Compound, Space group, System, Theory, Result
Cu3TaO4, "C2/c, monoclinic", -, "the learned potential PET-MAD, at its own relaxed structure and not DFT's", "volume V after geometry optimisation with a machine-learned force field 13.66 Å^3/atom; MLIP formation energy (MLIP-relaxed structures) -1.537 eV/atom; formation energy with respect to competing phases, with relaxations and energies from the same ML interatomic potential 95 meV/atom"
ScOBr, "R-3m, rhombohedral", -, r2SCAN+rVV10, calculated band gap Eg 2.99 eV
Na4CdOF4, P4/mmm, temperature: 300, "PET-OMAD, anharmonic (SCPH), static frequency at 300 K, on a structure that the potential relaxed and DFT didn't", static frequency of the lowest-lying zone-centre optic mode at 300 K by SCPH with a machine-learning interatomic potential 37 cm-1
As2O3, "Pnn2, orthorhombic", -, HSE06+D3, net magnetic moment μ 0.00 μB/atom
BiSc2F3, "C2/m, monoclinic", -, r2SCAN+rVV10, calculated density 5.76 g/cm³; energy above the convex hull of competing phases 120 meV/atom; E_coh 5.29 eV/atom
V2CoRuAs2, "P21/m, monoclinic", -, r2SCAN meta-GGA, ΔHf -0.43 eV/atom
Zr3Ti2Mn3, "P6mm, hexagonal", -, r2SCAN meta-GGA, calculated density 6.22 g/cm³; energy above the convex hull of competing phases 33 meV/atom; E_coh 4.58 eV/atom; DOS(EF) 0.85 per eV per atom
LiAl(CO3)2·10H2O, "P-1, triclinic", -, r2SCAN+rVV10, V/N 7.5 Å^3/atom
SiI4, "I-42m, tetragonal", -, r2SCAN meta-GGA, net magnetic moment μ 0.00 μB/atom
LiAlHO, "P2/m, monoclinic", -, r2SCAN+rVV10, calculated band gap Eg 0.00 eV
La2V2Ge3, "Cmcm, orthorhombic", -, r2SCAN meta-GGA, ΔHf -0.58 eV/atom
Zn3InAlN4, P3m1, -, r2SCAN meta-GGA, net magnetic moment μ 0.00 μB/atom
NiPd, "P4/mmm, tetragonal", -, r2SCAN meta-GGA, net magnetic moment μ 0.50 μB/atom
CrMoO5, "P-1, triclinic", -, r2SCAN+U, highest magnetic moment on any atom 2.06 μB; magnetization 0.00 T; energetic preference for ferromagnetism over the lowest-lying alternative ordering -4 meV per magnetic atom
Co3Si, "I-4, tetragonal", -, r2SCAN meta-GGA, ΔHf -0.16 eV/atom
SrLaGe3, "I-42d, tetragonal", -, r2SCAN meta-GGA, bulk modulus B0 54 GPa